Relaxed structures from a DFT study of these cases:
- a Ge vacancy with added 4 H near the interface of pseudomorphic Si0.5Ge0.5 on Si(001)
- a Ge vacancy near the interface of pseudomorphic Si0.5Ge0.5 on Si(001)

They can include metastable forms and reference structures, such as a clean host or a free molecule. Learned potentials proposed many of the starting structures, and made any amorphous part.

A periodic cell (Ge59H4Si180), relaxed in r2SCAN:
243
Lattice="12.174 0 0 0 12.174 0 0 0 33.1968" pbc="T T T"
Ge 7.918 0.585 0.698
Si 11.594 1.811 0.688
Si 3.046 3.014 0.743
Si 6.676 4.26 0.679
Ge 10.347 5.465 0.676
Ge 1.835 6.667 0.721
Si 5.469 7.956 0.691
Ge 9.123 9.153 0.706
Ge 0.636 10.301 0.711
Si 4.275 11.566 0.732
Ge 0.03 0.009 2.119
Si 3.655 1.196 2.12
Ge 7.261 2.444 2.106
Ge 10.999 3.623 2.107
Si 2.416 4.815 2.114
Ge 6.077 6.104 2.057
Ge 9.788 7.31 2.135
Si 1.239 8.488 2.136
Si 4.899 9.752 2.095
Si 8.489 10.948 2.13
Si 1.867 0.592 3.523
Si 5.459 1.78 3.508
Ge 9.131 3.035 3.525
Si 0.632 4.252 3.522
Ge 4.229 5.478 3.499
Ge 7.902 6.718 3.528
Si 11.64 7.87 3.521
Ge 3.074 9.14 3.516
Si 6.691 10.337 3.505
Ge 10.325 11.539 3.512
Ge 1.232 2.417 4.932
Ge 4.881 3.617 4.916
Si 0.033 6.059 4.89
Si 3.671 7.305 4.917
Si 7.29 8.543 4.905
Ge 10.995 9.682 4.915
Si 2.462 10.978 4.919
Si 6.081 12.146 4.876
Ge 9.728 1.198 4.981
Ge 8.507 4.868 4.967
Si 7.845 0.585 6.295
Si 3.066 3.04 6.325
Si 6.685 4.226 6.343
Ge 10.407 5.469 6.349
Ge 1.853 6.673 6.306
Ge 5.499 7.884 6.327
Ge 9.125 9.061 6.329
Si 4.276 11.577 6.265
Si 11.583 1.801 6.355
Ge 0.641 10.377 6.357
Ge 3.673 1.205 7.713
Si 7.234 2.385 7.654
Si 11.006 3.609 7.707
Si 2.529 4.853 7.679
Ge 4.842 9.77 7.707
Ge 8.538 10.965 7.701
Si 0.01 0.025 7.766
Ge 6.141 6.037 7.807
Si 9.739 7.261 7.779
Ge 1.179 8.482 7.794
Ge 9.094 2.96 8.984
Si 1.843 0.602 9.115
Si 5.486 1.86 9.126
Ge 0.718 4.226 9.055
Si 4.262 5.445 9.148
Ge 6.697 10.355 9.144
Si 10.378 11.507 9.099
Si 8.004 6.648 9.202
Ge 3.024 9.151 9.195
Ge 11.505 7.829 9.275
Ge 9.722 1.153 10.467
Si 1.311 2.415 10.483
Si 4.853 3.644 10.527
Ge 8.602 4.744 10.545
Si 2.392 11.016 10.534
Ge 6.106 0.064 10.563
Si 0.071 5.931 10.582
Ge 3.655 7.262 10.582
Ge 7.325 8.499 10.576
Si 10.905 9.764 10.569
Ge 11.523 2.087 11.783
Ge 10.715 4.518 11.789
Si 3.051 3.074 11.934
Ge 0.529 10.533 11.944
Ge 4.204 11.634 11.943
Si 7.92 0.693 11.979
Ge 6.681 4.244 11.954
Si 1.803 6.673 11.974
Si 5.484 7.909 11.964
Si 9.069 9.348 11.966
H 9.964 6.619 12.257
H 10.551 4.933 13.242
Si 3.621 1.288 13.346
Ge 1.186 8.582 13.304
Ge 4.875 9.757 13.329
Si 12.064 0.248 13.35
Si 7.283 2.448 13.381
Si 2.471 4.887 13.358
Ge 6.071 6.109 13.397
Ge 9.617 7.57 13.403
Si 8.515 11.105 13.368
H 10.199 3.214 14.084
H 11.864 3.684 14.054
Ge 1.789 0.677 14.728
Si 10.337 11.642 14.747
Ge 5.447 1.841 14.777
Si 0.776 4.28 14.848
Si 4.242 5.475 14.789
Si 7.901 6.697 14.784
Ge 11.544 7.99 14.782
Ge 3.046 9.104 14.772
Ge 6.714 10.413 14.768
Si 8.981 3.006 14.882
Si 6.06 0.023 16.205
Ge 9.681 1.206 16.242
Si 4.867 3.69 16.182
Si 8.511 4.897 16.172
Ge 12.172 6.093 16.17
Si 3.645 7.276 16.178
Ge 7.302 8.524 16.187
Si 10.943 9.835 16.158
Ge 2.41 10.983 16.169
Ge 1.274 2.474 16.27
Si 6.688 4.296 17.542
Si 7.851 0.593 17.614
Si 11.551 1.857 17.591
Si 3.115 3.069 17.623
Si 10.323 5.478 17.555
Si 1.835 6.718 17.567
Si 5.441 7.918 17.559
Si 9.152 9.175 17.55
Si 0.569 10.383 17.562
Si 4.256 11.591 17.567
Si 12.162 0.027 18.936
Si 7.287 2.464 18.923
Si 10.941 3.675 18.939
Si 2.442 4.898 18.941
Si 6.077 6.106 18.923
Si 9.745 7.329 18.9
Si 1.204 8.548 18.911
Si 4.85 9.751 18.917
Si 8.5 10.953 18.949
Si 3.674 1.227 18.957
Si 1.823 0.627 20.29
Si 5.488 1.843 20.311
Si 9.116 3.059 20.29
Si 0.606 4.28 20.287
Si 4.262 5.5 20.301
Si 7.914 6.718 20.268
Si 11.563 7.922 20.278
Si 3.027 9.152 20.281
Si 6.676 10.341 20.295
Si 10.335 11.581 20.292
Si 1.212 2.452 21.647
Si 8.515 4.891 21.64
Si 12.172 6.103 21.647
Si 3.646 7.328 21.648
Si 10.951 9.749 21.641
Si 2.429 10.973 21.649
Si 6.091 0.006 21.653
Si 9.729 1.232 21.651
Si 4.865 3.67 21.659
Si 7.297 8.524 21.651
Si 7.913 0.613 23.015
Si 11.56 1.839 23.005
Si 3.037 3.057 23.01
Si 6.696 4.277 23.009
Si 10.344 5.49 23.003
Si 1.823 6.709 23.008
Si 5.473 7.921 23.012
Si 9.127 9.137 23.005
Si 0.602 10.358 23.005
Si 4.258 11.577 23.006
Si 12.168 0.01 24.365
Si 3.649 1.228 24.365
Si 7.304 2.445 24.365
Si 10.953 3.664 24.366
Si 2.43 4.881 24.368
Si 6.082 6.096 24.373
Si 9.737 7.312 24.367
Si 1.213 8.533 24.367
Si 4.869 9.75 24.366
Si 8.523 10.96 24.371
Si 1.823 0.617 25.723
Si 5.478 1.833 25.723
Si 9.13 3.048 25.727
Si 0.605 4.271 25.726
Si 4.258 5.481 25.729
Si 7.913 6.7 25.728
Si 11.563 7.92 25.728
Si 3.042 9.137 25.722
Si 6.695 10.351 25.727
Si 10.347 11.57 25.73
Si 6.087 0.005 27.083
Si 9.74 1.222 27.09
Si 1.217 2.444 27.084
Si 4.87 3.654 27.087
Si 8.521 4.871 27.088
Si 12.172 6.095 27.09
Si 3.648 7.309 27.082
Si 7.303 8.524 27.087
Si 10.956 9.745 27.09
Si 2.435 10.964 27.079
Si 7.911 0.61 28.445
Si 11.571 1.829 28.446
Si 3.045 3.046 28.445
Si 6.697 4.256 28.448
Si 10.348 5.478 28.448
Si 1.827 6.701 28.447
Si 5.476 7.907 28.44
Si 9.127 9.134 28.448
Si 0.614 10.354 28.441
Si 4.261 11.568 28.44
Si 0.016 0.004 29.805
Si 3.652 1.217 29.804
Si 7.301 2.428 29.812
Si 10.962 3.651 29.809
Si 2.44 4.873 29.805
Si 6.081 6.081 29.803
Si 9.732 7.303 29.805
Si 1.221 8.531 29.803
Si 4.87 9.735 29.791
Si 8.523 10.962 29.809
Si 1.84 0.603 31.177
Si 5.47 1.824 31.172
Si 9.134 3.033 31.165
Si 0.622 4.251 31.164
Si 4.261 5.474 31.176
Si 7.902 6.692 31.163
Si 11.564 7.915 31.151
Si 3.053 9.131 31.162
Si 6.688 10.346 31.156
Si 10.362 11.569 31.155
Si 9.774 1.215 32.524
Si 1.239 2.43 32.54
Si 4.848 3.641 32.545
Si 8.489 4.851 32.51
Si 0.008 6.088 32.492
Si 3.671 7.313 32.524
Si 7.283 8.519 32.515
Si 10.964 9.741 32.504
Si 2.478 10.953 32.535
Si 6.063 12.16 32.52

A periodic cell (Ge59H4Si180), relaxed in HSE06:
243
Lattice="12.174 0 0 0 12.174 0 0 0 33.1968" pbc="T T T"
Ge 7.907 0.597 0.687
Si 11.59 1.819 0.672
Si 3.043 3.023 0.728
Si 6.67 4.265 0.666
Ge 10.342 5.471 0.664
Ge 1.832 6.669 0.713
Si 5.463 7.968 0.683
Ge 9.115 9.162 0.698
Ge 0.625 10.311 0.696
Si 4.266 11.574 0.723
Ge 6.071 6.11 2.044
Ge 0.024 0.022 2.108
Si 3.652 1.209 2.105
Ge 7.247 2.454 2.104
Ge 10.995 3.628 2.096
Si 2.411 4.815 2.108
Ge 9.785 7.317 2.126
Si 1.225 8.497 2.118
Si 4.892 9.765 2.089
Si 8.478 10.962 2.12
Si 1.865 0.619 3.506
Si 5.441 1.79 3.51
Ge 9.124 3.043 3.518
Si 0.625 4.259 3.516
Ge 4.227 5.476 3.492
Ge 7.894 6.727 3.518
Si 11.637 7.879 3.512
Ge 3.053 9.153 3.498
Si 6.682 10.363 3.5
Ge 10.315 11.558 3.502
Ge 1.223 2.429 4.938
Ge 4.86 3.619 4.934
Si 0.023 6.066 4.881
Si 3.64 7.309 4.887
Si 7.279 8.562 4.882
Ge 10.992 9.7 4.897
Si 2.47 11.011 4.892
Si 6.084 12.171 4.886
Ge 9.722 1.212 4.987
Ge 8.493 4.874 4.96
Si 7.844 0.617 6.32
Si 6.681 4.218 6.347
Ge 10.392 5.479 6.34
Ge 1.843 6.662 6.304
Ge 5.463 7.909 6.274
Ge 9.116 9.082 6.305
Ge 0.647 10.43 6.317
Si 4.274 11.595 6.259
Si 11.575 1.815 6.369
Si 3.037 3.058 6.358
Ge 3.674 1.212 7.722
Si 7.261 2.415 7.709
Si 10.992 3.626 7.715
Si 2.463 4.851 7.74
Ge 6.065 6.057 7.732
Si 9.716 7.28 7.75
Ge 1.207 8.536 7.718
Ge 4.85 9.781 7.693
Ge 8.542 10.977 7.701
Si 0.008 0.04 7.777
Si 1.843 0.608 9.128
Si 5.486 1.869 9.141
Ge 9.129 3.018 9.067
Ge 0.63 4.235 9.148
Si 4.242 5.442 9.146
Si 7.899 6.705 9.096
Ge 6.698 10.374 9.144
Si 10.371 11.533 9.114
Ge 11.534 7.919 9.158
Ge 3.034 9.152 9.174
Ge 9.723 1.159 10.515
Si 1.302 2.397 10.529
Si 4.834 3.642 10.533
Ge 8.486 4.885 10.479
Si 0.052 6.097 10.531
Si 10.913 9.756 10.549
Si 2.402 10.999 10.531
Ge 6.108 0.068 10.574
Ge 3.662 7.262 10.578
Ge 7.313 8.502 10.559
Ge 10.328 5.615 11.845
Ge 11.649 1.693 11.86
Ge 0.588 10.354 11.937
Ge 4.213 11.605 11.949
Si 7.934 0.63 12.008
Si 3.055 3.043 11.955
Ge 6.665 4.229 11.954
Si 1.825 6.632 11.966
Si 5.493 7.887 11.967
Si 9.117 9.207 11.958
H 11.244 2.911 12.669
H 10.659 4.439 12.741
Ge 1.225 8.477 13.339
Ge 4.886 9.729 13.34
Si 3.633 1.254 13.355
Si 7.298 2.42 13.378
Si 2.469 4.854 13.361
Ge 6.07 6.087 13.415
Ge 9.687 7.376 13.369
Si 8.552 10.996 13.358
Si 12.156 12.135 13.393
H 10.144 3.395 14.079
H 11.768 3.915 14.066
Ge 1.819 0.618 14.75
Ge 5.458 1.826 14.782
Si 4.234 5.459 14.799
Si 7.914 6.668 14.797
Ge 11.548 7.951 14.808
Ge 3.066 9.076 14.798
Ge 6.732 10.383 14.774
Si 10.346 11.561 14.763
Si 8.973 3.026 14.886
Si 0.761 4.313 14.86
Si 6.079 0.004 16.206
Ge 9.706 1.193 16.202
Ge 1.245 2.454 16.235
Si 4.863 3.673 16.188
Si 8.487 4.882 16.21
Ge 0.023 6.096 16.231
Si 3.657 7.25 16.206
Ge 7.316 8.497 16.2
Si 10.942 9.79 16.193
Ge 2.44 10.951 16.207
Si 7.876 0.583 17.598
Si 11.55 1.835 17.591
Si 3.095 3.05 17.605
Si 6.672 4.28 17.569
Si 10.321 5.457 17.574
Si 1.856 6.715 17.613
Si 5.455 7.894 17.577
Si 9.156 9.142 17.58
Si 0.578 10.358 17.58
Si 4.286 11.569 17.587
Si 12.166 0.009 18.941
Si 7.293 2.442 18.925
Si 10.941 3.652 18.947
Si 6.075 6.088 18.949
Si 9.747 7.302 18.927
Si 1.215 8.54 18.944
Si 4.867 9.73 18.934
Si 3.674 1.216 18.951
Si 2.446 4.871 18.952
Si 8.51 10.944 18.95
Si 1.828 0.614 20.291
Si 5.488 1.829 20.309
Si 9.116 3.041 20.297
Si 0.606 4.262 20.293
Si 4.261 5.481 20.317
Si 7.915 6.699 20.288
Si 11.567 7.907 20.295
Si 3.04 9.145 20.3
Si 6.689 10.331 20.303
Si 10.34 11.569 20.298
Si 10.953 9.737 21.649
Si 9.731 1.218 21.657
Si 1.215 2.437 21.651
Si 4.871 3.653 21.666
Si 8.518 4.873 21.651
Si 0.001 6.085 21.656
Si 3.647 7.314 21.659
Si 7.303 8.513 21.661
Si 2.434 10.967 21.658
Si 6.091 12.169 21.656
Si 7.912 0.604 23.017
Si 11.561 1.828 23.008
Si 3.039 3.045 23.013
Si 6.698 4.264 23.017
Si 10.346 5.477 23.009
Si 1.824 6.699 23.015
Si 5.475 7.912 23.016
Si 9.131 9.128 23.013
Si 0.604 10.35 23.008
Si 4.261 11.57 23.013
Si 12.169 0.002 24.367
Si 3.65 1.221 24.37
Si 7.305 2.434 24.37
Si 10.955 3.653 24.369
Si 2.433 4.871 24.37
Si 6.084 6.087 24.375
Si 9.739 7.302 24.37
Si 1.212 8.525 24.369
Si 4.868 9.741 24.368
Si 8.522 10.953 24.373
Si 1.823 0.612 25.723
Si 5.477 1.827 25.725
Si 9.131 3.041 25.728
Si 0.606 4.265 25.726
Si 4.258 5.476 25.728
Si 7.913 6.694 25.729
Si 11.562 7.915 25.729
Si 3.041 9.132 25.722
Si 6.693 10.346 25.727
Si 10.346 11.565 25.73
Si 6.084 0 27.081
Si 9.739 1.217 27.089
Si 1.217 2.44 27.082
Si 4.87 3.65 27.085
Si 8.521 4.866 27.086
Si 12.172 6.09 27.087
Si 3.647 7.304 27.079
Si 7.302 8.52 27.084
Si 10.953 9.741 27.088
Si 2.433 10.96 27.077
Si 7.907 0.608 28.44
Si 11.569 1.828 28.442
Si 3.043 3.046 28.441
Si 6.695 4.255 28.445
Si 10.346 5.477 28.444
Si 1.825 6.7 28.443
Si 5.473 7.906 28.434
Si 9.124 9.132 28.445
Si 0.611 10.353 28.437
Si 4.257 11.566 28.436
Si 0.012 0.004 29.799
Si 3.649 1.217 29.796
Si 7.298 2.427 29.806
Si 10.96 3.651 29.802
Si 2.439 4.874 29.798
Si 6.079 6.081 29.796
Si 9.729 7.302 29.799
Si 1.218 8.532 29.797
Si 4.867 9.734 29.785
Si 8.517 10.962 29.802
Si 11.56 7.918 31.142
Si 6.682 10.348 31.148
Si 10.355 11.574 31.145
Si 1.837 0.606 31.168
Si 5.463 1.827 31.163
Si 9.131 3.036 31.154
Si 0.62 4.254 31.154
Si 4.26 5.479 31.168
Si 7.897 6.695 31.155
Si 3.049 9.134 31.153
Si 9.767 1.221 32.514
Si 1.237 2.434 32.528
Si 4.844 3.647 32.532
Si 8.484 4.853 32.498
Si 0.005 6.091 32.48
Si 3.668 7.319 32.516
Si 7.276 8.523 32.506
Si 10.954 9.746 32.49
Si 2.474 10.958 32.524
Si 6.054 12.164 32.509
